Computed values

| compound | symmetry | functional | heat of formation [eV atom⁻¹] | experimental value |
|---|---|---|---|---|
| BaYAlSe4 | No. 11 | r2SCAN+rVV10 | -1.86 | - |
| Mg5AgGa6 | No. 71 | DFT-r2SCAN | -0.10 | - |
| ordered AgTe0.5S0.5 | No. 8 | r2SCAN+rVV10 | -0.03 | - |
| As | Pm-3m | DFT-r2SCAN | 0.16 | As (γ, yellow, cubic): formation enthalpy 3.5 kcal/mol (298 K) |
| Hf3Cu4Ga2 | No. 12 | DFT-r2SCAN | -0.32 | - |
| Hf5NbRh4 | No. 123 | DFT-r2SCAN | -0.72 | - |
| BaPdCuSb2 | P4/nmm | DFT-r2SCAN | -0.71 | - |
| LiAcBiH | No. 156 | DFT-r2SCAN | -0.94 | - |
| TiMnCoGa | No. 216 | DFT-r2SCAN | -0.31 | - |
| Sc2In3 | P4/m | DFT-r2SCAN | -0.48 | - |
| YSc2Zn2 | Cmcm | DFT-r2SCAN | -0.29 | - |
| Ba2CaZn | P4/mmm | DFT-r2SCAN | -0.09 | - |
| HfPdAg | No. 129 | DFT-r2SCAN | -0.49 | - |
| Sr11Ru4O24 | No. 88 | DFT-r2SCAN | -2.26 | - |
| TaCoRu | No. 194 | DFT-r2SCAN | -0.23 | - |
| C18H14N2O2S2 | No. 14 | r2SCAN+rVV10 | -0.06 | - |
| SrIr2Sn2 | I4/mmm | DFT-r2SCAN | -0.47 | - |
| Li2ScPuO6 | No. 146 | DFT-r2SCAN | -2.71 | - |
| CeTiAsO2 | No. 63 | DFT-r2SCAN | -2.77 | - |
| Ca3Au5Ga6 | No. 59 | DFT-r2SCAN | -0.61 | - |
| 4H-niobium diselenide | - | r2SCAN+rVV10 | -0.99 | - |
| Y12Co5Sb | No. 71 | DFT-r2SCAN | -0.23 | - |
| SrCu5P3 | Cmcm | DFT-r2SCAN | -0.42 | - |
| C15H14BrN3O4 | No. 4 | r2SCAN+rVV10 | -0.16 | - |